First-principles data

Compound; Case; Theory; Shortest N–Ir bond length between adsorbate and surface [Å]; Longest intra-adsorbate N-H bond length [Å]; Length of the N–N bond in the adsorbed state [Å]
N2H4 adsorbed on Ir(111) precovered with 1.9 (EtCp) per nm²; 1.61 nm² cell; rev-vdW-DF2; 2.14; 1.04; 1.45